DFT results

When beta-NaFeO2-type magnesium silicon nitride (+2% uniaxial strain along [100]) is calculated with PBEsol, the longest N–X distance (X = first-shell neighbor) is 1.774 Å and the mean transverse normal strain is -0.522 %.

We ran PBE+D3(BJ) on AlB3N4 [Pmm2] (at 1.5 GPa) and found that its longest N–X distance (X = first-shell neighbor) is 1.583 Å and its dilatation ΔV/V is -3.937 %.

When Sc5In3N8 (scandium indium nitride) [Pmm2] (+0.8% uniaxial strain along [010]) is calculated with PBE, the longest N–X distance (X = first-shell neighbor) is 2.376 Å and the mean transverse normal strain is -0.225 %.

We ran PBEsol on Sc4AlN5 (scandium aluminum nitride) [Immm] and found that its longest N–X distance (X = first-shell neighbor) is 2.244 Å.

When InGa2N3 (indium gallium nitride) [Cm] (+3% biaxial strain in the (001) plane) is calculated with PBEsol, the longest N–X distance (X = first-shell neighbor) is 2.170 Å and the ε⊥ (normal to the (001) plane) is -1.753 %.

When Sc2AlGa3N6 (scandium aluminum gallium nitride) [Cm] (at 3 GPa) is calculated with PBE, the longest N–X distance (X = first-shell neighbor) is 2.199 Å and the dilatation ΔV/V is -6.227 %.

When TaNb2N3 (tantalum niobium nitride) [Amm2] is calculated with PBE, the longest N–X distance (X = first-shell neighbor) is 2.226 Å.

When In5GaN6 [Pmm2] (+1.5% biaxial strain in the (001) plane) is calculated with PBE, the longest N–X distance (X = first-shell neighbor) is 2.206 Å and the ε⊥ (normal to the (001) plane) is -1.938 %.

We ran PBE on YSc2N3 (yttrium scandium nitride) [Cmcm] (-0.75% uniaxial strain along [010]) and found that its longest N–X distance (X = first-shell neighbor) is 2.373 Å and its mean transverse normal strain is 0.304 %.

When LiSiNO [Pca21] (-3.6% uniaxial strain along [010]) is calculated with PBE, the longest N–X distance (X = first-shell neighbor) is 1.776 Å and the mean transverse normal strain is 0.582 %.

We ran PBE on Fe2GaN3 [Imm2] (+1.2% biaxial strain in the (100) plane) and found that its longest N–X distance (X = first-shell neighbor) is 2.014 Å and its ε⊥ (normal to the (100) plane) is -0.974 %.

When In5GaNAs5 [Cm] (+1.5% uniaxial strain along [001]) is calculated with PBEsol, the longest N–X distance (X = first-shell neighbor) is 1.987 Å and the mean transverse normal strain is -0.493 %.

We ran PBE on MgPbGe2N4 [Cm] (at 4 GPa) and found that its longest N–X distance (X = first-shell neighbor) is 2.105 Å and its dilatation ΔV/V is -4.115 %.

When TiNb4CN4 [C2/m] (+3% uniaxial strain along [100]) is calculated with r2SCAN, the longest N–X distance (X = first-shell neighbor) is 2.279 Å and the mean transverse normal strain is -0.941 %.

When TaVN2 (tantalum vanadium nitride) [Pmm2] (-3% uniaxial strain along [100]) is calculated with PBE, the longest N–X distance (X = first-shell neighbor) is 2.165 Å and the mean transverse normal strain is 0.485 %.

When WMoN2 (tungsten molybdenum nitride) [Imm2] (+1.2% uniaxial strain along [010]) is calculated with PBE, the longest N–X distance (X = first-shell neighbor) is 2.254 Å and the mean transverse normal strain is -0.353 %.

We ran r2SCAN on Hf2WMoN4 (hafnium tungsten molybdenum nitride) [C2/m] (+2.4% uniaxial strain along [010]) and found that its longest N–X distance (X = first-shell neighbor) is 2.263 Å and its mean transverse normal strain is -0.582 %.

We ran r2SCAN on InGa2Al3N6 (indium gallium aluminum nitride) [Cm] (-0.5% uniaxial strain along [001]) and found that its longest N–X distance (X = first-shell neighbor) is 2.153 Å and its mean transverse normal strain is 0.105 %.

We ran r2SCAN on HfNb5N6 (hafnium niobium nitride) [C2/m] (-3.6% uniaxial strain along [100]) and found that its longest N–X distance (X = first-shell neighbor) is 2.327 Å.

When Ta3N5 [Imm2] (+3% biaxial strain in the (001) plane) is calculated with r2SCAN, the longest N–X distance (X = first-shell neighbor) is 2.390 Å and the ε⊥ (normal to the (001) plane) is -1.203 %.

We ran PBE on Ta2WCN2 [Pm] (-1.2% biaxial strain in the (010) plane) and found that its longest N–X distance (X = first-shell neighbor) is 2.170 Å and its ε⊥ (normal to the (010) plane) is 0.559 %.

When YScAl2N4 (yttrium scandium aluminum nitride) [Pmm2] (-3% uniaxial strain along [100]) is calculated with PBEsol, the longest N–X distance (X = first-shell neighbor) is 2.318 Å and the mean transverse normal strain is 0.604 %.

We ran PBEsol on HfNb3N4 (hafnium niobium nitride) [Pmm2] (-0.75% biaxial strain in the (010) plane) and found that its longest N–X distance (X = first-shell neighbor) is 2.219 Å and its ε⊥ (normal to the (010) plane) is 0.422 %.

We ran PBE on HfTiN (hafnium titanium nitride) [Cmmm] (-2% biaxial strain in the (010) plane) and found that its longest N–X distance (X = first-shell neighbor) is 2.222 Å and its ε⊥ (normal to the (010) plane) is 1.135 %.

We ran LDA on Nb2W3C2N3 [Pm] (+3% biaxial strain in the (010) plane) and found that its longest N–X distance (X = first-shell neighbor) is 2.244 Å and its ε⊥ (normal to the (010) plane) is -1.147 %.

We ran PBEsol on ScInAl4N6 (scandium indium aluminum nitride) [Cm] (-0.75% biaxial strain in the (010) plane) and found that its longest N–X distance (X = first-shell neighbor) is 2.185 Å and its ε⊥ (normal to the (010) plane) is 0.633 %.

When ZrTi5N6 (zirconium titanium nitride) [C2/m] (-1% biaxial strain in the (001) plane) is calculated with PBE, the longest N–X distance (X = first-shell neighbor) is 2.224 Å and the ε⊥ (normal to the (001) plane) is 0.580 %.

We ran r2SCAN on Ti2NbVN4 (titanium niobium vanadium nitride) [Pmmm] and found that its longest N–X distance (X = first-shell neighbor) is 2.176 Å.

When Hf3Zr2N5 [Immm] (-2% biaxial strain in the (100) plane) is calculated with r2SCAN, the longest N–X distance (X = first-shell neighbor) is 2.302 Å and the ε⊥ (normal to the (100) plane) is 1.435 %.

We ran PBEsol on InGaNAs [Pmm2] (-2% biaxial strain in the (100) plane) and found that its longest N–X distance (X = first-shell neighbor) is 2.200 Å and its ε⊥ (normal to the (100) plane) is 2.510 %.

When Al3Ta3N8 (aluminum tantalum nitride) [Pm] (+1.5% biaxial strain in the (001) plane) is calculated with PBEsol, the longest N–X distance (X = first-shell neighbor) is 2.195 Å and the ε⊥ (normal to the (001) plane) is -1.435 %.

When orthorhombic zinc germanium nitride [Pna2_1] is calculated with PBE, the longest N–X distance (X = first-shell neighbor) is 2.070 Å.